Simulation summary

Ta₄N₅ (I4/m, no. 87), Coᵢ migration | DFT (r2SCAN) (remark: not checked against measurements; a lower path may be missing) | Em (3D): 4.77 eV | solution energy at the highest saddle point, relative to bulk Co: 6.55 eV
GaN, Kᵢ migration, path: the lowest for long-range travel within one plane, charge +1 | DFT (PBEsol) (remark: not checked against measurements) | migration energy ΔEm: 0.42 eV | activation volume for migration (positive when the barrier increases with pressure): -0.1 Å³ | biaxial strain sensitivity of the activation energy for migration, (001) plane, tension positive: -100 meV/% | minimum strain derivative of the migration barrier over orientations, uniaxial stress along [100] (tensile strain positive): -37 meV/% | max. dE_m/dε over orientations (uniaxial stress ∥ [100], tensile ε > 0): -25 meV/%